Calculated properties

With DFT-r2SCAN, we obtain for Tl₃Bi(AsO₄)₂ (space group P-3m1) a computed band-gap energy of 3.11 eV.
With r2SCAN+U, we obtain for NaSrPuCl₆ (space group P-31c) a computed band-gap energy of 2.05 eV.
With r2SCAN+rVV10, we obtain for HgIn₂Te₂ (space group P2₁/m) a computed band-gap energy of 0.00 eV.
With DFT-HSE06, we obtain for YNbN₂ (space group Pnma) a computed band-gap energy of 0.00 eV.